ωB97X-D3(BJ) run on transition state of the gas-phase reaction Hf(N(CH3)2)3Cp + cyclo[CH2SiH2CH2SiH2] → Hf(CH2SiH2CH2SiH2N(CH3)2)(N(CH3)2)2Cp, singlet path; second reactant: a molecular model of a carbosilane ring of two Si; surface modeled: a low-k organosilicate (remark: another of the model's groups binds in the highest saddle, which may lie too low) finished: d(Hf–N) of the breaking bond = 2.33 Å, Hf–N Mayer BO (bond being broken) = 0.42, d(Si–C) of the breaking bond = 2.13 Å, Si–C Mayer BO (bond being broken) = 0.65, Hf···C separation in the nascent bond = 2.56 Å, Mayer bond order of the developing hafnium–carbon bond = 0.46
B3LYP-D4/C-PCM run on intermediate in the aqueous cleavage of the Hf-N bond of Hf(OH)3-NHHf(OH)3 (a cluster model of the oxidised surface of a nitride of Hf) by HCl, 3 further explicit waters, etchant at 1 mol/L, its parts already together, a path on which the metal first binds the new group; at this point: with the bond whole and a new group other than water on the metal finished: distance between the central Hf and the leaving N = 2.254 Å, Hf–Cl distance to the incoming group = 2.564 Å, new bond–leaving group bond angle = 170 degrees
ωB97X-D3(BJ) run on gaseous Hf(NMe2)(OH)2⁻, singlet, anion of: (dimethylamido)dihydroxohafnium finished: Hf–N distance = 2.071 Å, r(Hf-O) (center to ligand) = 1.995 Å, N-Hf-O bond angle (min.) = 115 degrees, max. bond angle N-Hf-O = 116 degrees, θ(O–Hf–O) = 123 degrees
B3LYP-D4/C-PCM run on transition state in the aqueous cleavage of the Hf-N bond of Hf(OH)3-NHHf(OH)3 (a cluster model of the oxidised surface of a nitride of Hf) by OH⁻, 3 further explicit waters, etchant at 1 mol/L, hydrolysis; at this point: Hf-N breaks finished: distance between the central Hf and the leaving N = 3.461 Å, magnitude of the unstable-mode frequency = 62 1/cm
PBE0-D3(BJ) run on gaseous Hf(NMe2)3(OMe) finished: d_Hf-N (central atom-ligand bond) = 2.032 Å, d_Hf-O (central atom-ligand bond) = 1.928 Å, intrinsic atomic orbital partial charge on the central hafnium = 1.42 e, q(Hf) of the central atom from Bader analysis = 2.50 e
ωB97X-D3(BJ) run on gas-phase ligand exchange Hf(N(CH3)2)4 + AlH3 → HfH(N(CH3)2)3 + AlH2(N(CH3)2) finished: bond length r(Hf–N) (reactant 1, reacting bond) = 2.05 Å, Mayer bond order (MBO) of the reactive Hf–N bond in the first reactant = 1.04, Hirshfeld charge of Hf in the first reactant = 0.70 e, length of the reacting Al–H bond in the second reactant = 1.59 Å, MBO of the reacting Al–H bond in reactant 2 = 0.95, Hirshfeld charge on Al in the second reactant = 0.49 e
ωB97X-D3(BJ) run on the reactant complex of the gas-phase reaction Hf(N(CH3)2)4 + Si(OH)(NH2)3 → Hf(OSi(NH2)3)(N(CH3)2)3 + HN(CH3)2, singlet; second reactant: a molecular model of a silanol on nitride; surface modeled: silicon nitride finished: interatomic distance R(Hf-N) for the bond cleaved during the reaction = 2.10 Å, Mayer bond order of the Hf–N bond broken in the reaction = 0.83, interatomic distance R(H-O) for the bond cleaved during the reaction = 0.99 Å, Mayer bond order of the H–O bond broken in the reaction = 0.87, r_Hf–O (bond formed during the reaction) = 3.80 Å, Mayer bond order of the Hf–O bond formed in the reaction = 0.00
B3LYP-D4/C-PCM run on the intermediate in the aqueous cleavage of the Hf-N bond of Hf(OH)3-NH2 (a cluster model of the oxidised surface of a nitride of Hf) by HF, 3 further explicit waters, etchant at 1 mol/L, a path on which the metal first binds the new group; at this point: with the bond whole and a new group other than water on the metal finished: distance between the central Hf and the leaving N = 2.396 Å, Hf–F distance to the incoming group = 2.024 Å, new bond–leaving group bond angle = 82 degrees
ωB97X-D3(BJ) run on the gas-phase reaction Hf(CH3)2Cp2 + SiH3NHSiH3 → Hf(N(SiH3)2)(CH3)2Cp + CpH, second reactant: a molecular model of an imide bridge; surface modeled: silicon nitride finished: d(Hf–N) of the new bond in the first product = 2.06 Å, Mayer bond order of the first product's new hafnium–nitrogen bond = 0.87, q_Hirshfeld(Hf) in product 1 = 0.65 e, r_H–C (new bond in product 2) = 1.11 Å, Mayer bond order between the newly bonded H and C atoms in the second product = 0.92
ωB97X-D3(BJ) run on gas-phase reaction Hf(CH3O)3Cp + SiH3NHSiH3 → Hf(N(SiH3)2)(CH3O)3 + CpH, second reactant: a molecular model of an imide bridge; surface modeled: silicon nitride finished: d(Hf–N) of the new bond in the first product = 2.07 Å, Mayer bond order of the first product's new hafnium–nitrogen bond = 0.84, q_Hirshfeld(Hf) in product 1 = 0.85 e, r_H–C (new bond in product 2) = 1.11 Å, Mayer bond order between the newly bonded H and C atoms in the second product = 0.92
ωB97X-D3(BJ) run on gaseous Hf(NMe2)(OH)2⁺, singlet, cation of: (dimethylamido)dihydroxohafnium finished: Hf–N distance = 1.966 Å, r(Hf-O) (center to ligand) = 1.891 Å, N–Hf–O angle = 111 degrees, θ(O–Hf–O) = 123 degrees
ωB97X-D3(BJ) run on gaseous Hf(NMe2)2(NEtMe)⁺, singlet, cation of: bis(dimethylamido)(ethylmethylamido)hafnium finished: r(Hf-N) (center to ligand) = 1.982 Å, smallest angle between two Hf–N bonds at the same Hf atom = 111 degrees, largest ∠N–Hf–N = 112 degrees